DFT results

| formula | system | functional | remark | result |
|---|---|---|---|---|
| amorphous InGaZnO<sub>4</sub> quenched at 3 K/ps | O vacancy (charge +1; the missing O was bonded to 1 In, 1 Ga and 1 Zn; nearest metals Ga at 1.6 Å, Zn at 1.8 Å, In at 2.0 Å, Zn at 3.4 Å and In at 3.4 Å) | HSE06 | not checked against measurements; a learned potential made the glass | energy with respect to the mean of the two adjacent charge states (positive means this state is never stable) 0.81 eV |
| conversion of adsorbed MoOCl<sub>4</sub> and adsorbed SiI<sub>3</sub> into adsorbed MoOCl<sub>3</sub> and adsorbed SiClI<sub>3</sub> on Si-terminated tetragonal MoSi<sub>2</sub>(112) | - | harmonic transition-state theory on RPBE//rev-vdW-DF2 | an adsorbate has partly split; the surface itself rearranges; a much lower path may exist | log10 of the reverse rate constant in s⁻¹ at 300 °C, per site at unit coverages -8.0 |
| amorphous SiO2 | one CO molecule, at one cell's bottleneck, in a ring of 7 Si and 7 O atoms, centred 2.09 Å from the nearest atom of the undisturbed glass, closest contact C to O 2.57 Å, at the transition state | r2SCAN+rVV10 | a learned potential made the glass | harmonic wavenumber ν̃ of the highest-frequency guest mode in a rigid glass matrix 2140 cm-1; 2nd highest harmonic vibrational wavenumber of the guest in the rigid glass 270 cm-1; ω<sub>harm</sub> of the guest (3rd highest mode, fixed host) 240 cm-1; guest harm. vib. freq. (4th highest, glass fixed) 180 cm-1; guest harm. vib. freq. (5th highest, glass fixed) 180 cm-1 |
| reaction W(CO)<sub>2</sub>(N<sub>2</sub>)⁺(g) → W(CO)<sub>2</sub>⁺(g) + N<sub>2</sub>(g) | - | ωB97M-V//ωB97X-D3(BJ) | not checked against measurements; unsure, as CCSD(T) disagrees; a ground state's spin is unsure | D(0 K) 1.08 eV |